## zirconium trisulphide (space group No. 11), vanadium atom occupying a Zr lattice site, 1 out of 8
r²SCAN+rVV10 results
net spin moment of the cell: 1 μB
largest spin moment on one atom: 1.225 μB

## Y2CdSe4 (space group I41/amd), P substituting for Se, 1 in 16
DFT (PBEsol) results
remark: doubtful
net spin moment of the cell: 0.294 μB
largest spin moment on one atom: 0.091 μB

## AlIn$_3$P$_3$As (space group No. 160), neutral P vacancy defect (Vac$_\text{P}$) (site 5 of 6), 48-site supercell
DFT (PBEsol) results
remark: doubtful
net spin moment of the cell: 0.498 μB
largest spin moment on one atom: 0.051 μB

## SnFeNbLi (space group No. 216), neutral Sn-on-Fe antisite (Sn$_\text{Fe}$), 32-site supercell
r²SCAN+rVV10 results
remark: doubtful: the moment doesn't fit the electron count, so bands are partly filled on this k-mesh
net spin moment of the cell: 4.514 μB
largest spin moment on one atom: 1.385 μB

## Ni$_2$PtMnN (space group No. 123), Cu atom occupying a Mn lattice site (Cu$_\text{Mn}$), 1 out of 8
HSE06 hybrid DFT results
net spin moment of the cell: 8.991 μB
largest spin moment on one atom: 3.574 μB

## tricalcium divanadate (space group No. 12), Ir atom occupying a Ca lattice site (Ir$_\text{Ca}$) (site 1 of 2), 1 out of 12
HSE06 hybrid DFT results
net spin moment of the cell: 1 μB
largest spin moment on one atom: 0.640 μB

## GaIn$_3$P$_2$As$_2$ (space group No. 115), neutral Ga-on-As antisite (Ga$_\text{As}$) (site 3 of 3), 32-site supercell
r2SCAN meta-GGA results
remark: doubtful: the moment doesn't fit the electron count, so bands are partly filled on this k-mesh
net spin moment of the cell: 1 μB
largest spin moment on one atom: 0.185 μB

## RbKS (space group Pnma), Ca substituting for Rb, 1 in 8
DFT-LDA results
remark: doubtful
net spin moment of the cell: 0.004 μB
largest spin moment on one atom: 0.002 μB

## AuYBa$_2$O$_6$ (space group No. 225), neutral Y vacancy defect (Vac$_\text{Y}$), 40-site supercell
r²SCAN+rVV10 results
net spin moment of the cell: 3 μB
largest spin moment on one atom: 0.358 μB

## CoC6N6H8O2 (space group C2/m), neutral N vacancy (next to 1 C), 46-atom cell
r2SCAN meta-GGA results
net spin moment of the cell: 5 μB
largest spin moment on one atom: 2.663 μB

## ZnIrBa$_2$O$_6$ (space group No. 225), Cl atom occupying an O lattice site (Cl$_\text{O}$), 1 out of 18
DFT-LDA results
remark: not the ground state; doubtful: the moment doesn't fit the electron count, so bands are partly filled on this k-mesh
net spin moment of the cell: 5.373 μB
largest spin moment on one atom: 1.201 μB

## potassium magnesium trichloride (space group No. 127), Se atom occupying a Cl lattice site (Se$_\text{Cl}$) (4-fold site), 1 out of 24
OFR2 results
net spin moment of the cell: 1 μB
largest spin moment on one atom: 0.497 μB

## In2Ge2O7 (space group Fd-3m), Hg substituting for In, 1 in 8
BLYP results
net spin moment of the cell: 0.999 μB
largest spin moment on one atom: 0.102 μB

## Ta$_2$MgN$_4$ (space group No. 63), neutral N vacancy defect (Vac$_\text{N}$) (next to 4 Ta), 42-site supercell
r²SCAN+D3(BJ) results
remark: doubtful
net spin moment of the cell: 0.333 μB
largest spin moment on one atom: 0.019 μB

## Li4OBr2 (space group I4/mmm), Mg substituting for Li (10-fold site), 1 in 36
rMS-RPBEl results
net spin moment of the cell: 1 μB
largest spin moment on one atom: 0.103 μB

## Sc$_2$Ba$_2$O$_5$ (space group No. 8), F atom occupying an O lattice site (F$_\text{O}$) (4-fold site), 1 out of 20
r²SCAN+D3(BJ)-ATM results
net spin moment of the cell: 1 μB
largest spin moment on one atom: 0.065 μB